Computed values

| compound | symmetry | system | method | volume [Å³/atom] |
|---|---|---|---|---|
| Ga2TeSe | P-6m2, No. 187 | under biaxial strain of -3% in the (0001) plane | PBE+D3(BJ) | 26.1 |
| GaAl4P2Sb3 | R3m | -2.25% biaxial strain in the (10-10) plane | PET-MAD-S 1.6 (machine-learned potential) | 24.8 |